{"compound": "Cd2SeTe", "space_group": "P3m1", "method": "LDA (VWN)", "remark": "doubtful: it includes the strain energy of another functional's geometry", "ΔE (vs. Pmn21 phase) [meV atom⁻¹]": 10.72}